Computed values

Crystal & Space group & Case & Method & Remark & Result \\
\hline
Zn2OS & I-42d, tetragonal & - & r2SCAN meta-GGA & - & volume per atom 15.2 Å3/atom \\
NaSbF6 (sodium hexafluoroantimonate) & Fm-3m, cubic & positive charge carriers (holes) & r2SCAN + spin-orbit coupling & The holes are so heavy that they may hop rather than move in bands, which the calculation assumes & thermopower S with 1e+18 carriers/cm³ at 300 K 842 μV/K; thermopower S with 1e+19 carriers/cm³ at 300 K 644 μV/K; thermopower S with 1e+20 carriers/cm³ at 300 K 445 μV/K; thermopower S with 1e+21 carriers/cm³ at 300 K 246 μV/K \\
Rb2Be2Si2O7 & Pnn2, orthorhombic & - & r2SCAN meta-GGA & - & α_e 3.35; electron polaron binding energy 165 meV; effective mass of the electron polaron 1.0 m_0; Fröhlich coupling constant α for holes 9.02; mean energy of the longitudinal polar phonons 47 meV \\
AgCuHgSiSe4 & I-4 & holes & HSE06 + spin-orbit coupling & - & (PF/τ)_max (300 K, abs(S) ≥ 100 μV/K) 13 ×10¹⁰ W/(m K² s) \\
CrTiAsO6 & P-31c & - & r2SCAN+U & without LO-TO splitting & highest-frequency Γ mode without LO–TO splitting 758 1/cm \\
Ca2V2O7 (calcium pyrovanadate) & P-1, triclinic & at a temperature of 600 K & r2SCAN meta-GGA & - & 100 × F_cubic/F_harmonic at classical thermal displacements 21; percentage of the inverse lifetime of heat-carrying phonons due to four-phonon collisions 21; percentage contribution of tunneling to thermal conductivity 47 \\
CsLiCrO4 (cesium lithium chromate) & P21/c, monoclinic & - & r2SCAN meta-GGA & - & specific isochoric heat capacity c_v at T = 298 K 0.507 J/g·K \\
SmMg2H7 & P41212, tetragonal & - & r2SCAN meta-GGA & - & highest infrared-active longitudinal optical mode frequency 1372 1/cm \\